Calculated properties

Compound; Case; Theory; Remark; Change in adsorbate binding energy from the clean surface (positive = weakened, negative = strengthened) [eV]
MoH2Cp2 adsorbed on Mo(321) precovered with 10.8 H per nm²; slab area 1.67 × 10⁻¹⁴ cm² per cell; r2SCAN+rVV10//rev-vdW-DF2; "the same calculation in rev-vdW-DF2 missed its lab check on clean surfaces; an adsorbate's ring lies on the surface, and has nearly left its metal; it may split as it lands"; 1.54
HCOO/Ru(0001) precovered with dmpd at a density of 1.3 nm⁻²; 1.59 nm² cell, dmpd: 2,4-dimethylpentadienyl; RPBE//rev-vdW-DF2; "the same calculation in rev-vdW-DF2 missed its lab check on clean surfaces; the clean surface's cell may differ in width"; -0.01
atomic H adsorbed on Si-terminated CoSi2(111) precovered with 2.7 Me-amd per nm²; 1.49 nm² cell, Me-amd: N,N'-dimethylacetamidinate; r2SCAN+rVV10//rev-vdW-DF2; "the same calculation in rev-vdW-DF2 missed its lab check on clean surfaces; the layer rearranges into a lower form than its reference; the clean surface's cell may differ in width"; 0.03
adsorbed AlI₃ on the mixed Al/Ni-terminated (110) surface of NiAl with an ethylcyclopentadienyl (EtCp) precoverage of 3.0 per nm²; slab area 1.64 × 10⁻¹⁴ cm² per cell; RPBE//rev-vdW-DF2; "the same calculation in rev-vdW-DF2 missed its lab check on clean surfaces; an adsorbed state may be short-lived; it may split as it lands; the clean surface's cell may differ in width; it binds differently on the clean surface"; -0.03